Calculated properties

* ordered Hf₀.₅Zr₀.₂₅Ti₀.₂₅O₂ in C222, #21: LDA (remark: doubtful: it includes the strain energy of another functional's geometry) formation energy per atom -3.9 eV per atom
* rubidium silver telluride Rb₅AgTe₃ in P6̄2m, #189, constrained to the K₅AgTe₃ lattice: PBEsol (remark: without LO-TO splitting) highest optical phonon frequency at Γ 151 1/cm
* silver zirconium tungsten sulfide Ag₂ZrWS₆ in R3, #146: rev-vdW-DF2 computed direct band gap 0.628 eV
* TiPtS4 in P2/m: PBE+D3(BJ) ρ 5.652 g/cm^3, avg. NN distance r_NN 2.405 Å, unit-cell parameter a 5.444 Å, cell length b 3.477 Å, length of lattice vector c 5.764 Å, conventional unit-cell parameter β 91.81 deg
* ordered In₀.₅Al₀.₅P₀.₅As₀.₅ in P3m1, #156: GFN1-xTB (tight binding) volume per atom 24 Å³/atom
* W3MoSe8 in Imm2, +3% uniaxial strain along [001]: rVV10 volume per atom 22 Å³/atom
* bismuth ferrite in R3c, #161, NM calculation: AM05 (remark: doubtful: it includes the strain energy of another functional's geometry) E − E_FM (reference started ferromagnetic) 341.7 meV per Fe atom
* InVO4 in Cmmm, on the lattice of GaVO4: PBEsol avg. NN distance r_NN 1.828 Å, avg. NN distance at the In site (6 neighbors) 2.029 Å
* cobalt aluminide in R3̄m, #166, -1% biaxial strain parallel to (0001): PBE unit-cell parameter a 2.683 Å, length of lattice vector c 24.61 Å, ρ 5.581 g/cm^3, avg. NN distance r_NN 2.469 Å, minimum first-shell coordination distance d_min of Al 2.502 Å, longest Al bond length in the first coordination shell 2.850 Å [experiment: unstrained CoAl (B2, Pm-3m): density = 6.14 g/cm³ (from lattice parameters)]
* Ge₅Si₉ in R3m, #160, +1.5% biaxial strain parallel to (101̄0): Tersoff (force field) strain-induced change in total energy 5.335 meV atom⁻¹, average in-plane stress (tensile positive) 2.671 GPa
* bismuth indium selenide BiInSe₃, 2D sheet: SCAN (remark: doubtful) VBM depth below vacuum 5.9 eV
* Cd₃MnAs₂I₂ in P3m1, #156, +1% [11̄00] uniaxial strain: PBEsol unit-cell parameter a 4.488 Å, length of lattice vector c 14.80 Å, ρ 5.161 g/cm^3, avg. NN distance r_NN 2.613 Å, minimum first-shell coordination distance d_min of As 2.398 Å, longest As bond length in the first coordination shell 2.585 Å